Computed values

1. gas-phase protonolysis CoCl<sub>2</sub> + (CH<sub>3</sub>)<sub>3</sub>CNH<sub>2</sub> → Co((CH<sub>3</sub>)<sub>3</sub>CNH)Cl + HCl: ωB97X-D3(BJ) distance between the newly bonded Co and N atoms in the first product 1.80 Å, Mayer bond order of the new Co-N bond in the first product 1.04, Hirshfeld atomic charge of cobalt in product 1 0.41 e, H-Cl distance (new bond, second product) 1.28 Å, Mayer bond order of the new H-Cl bond in the second product 0.99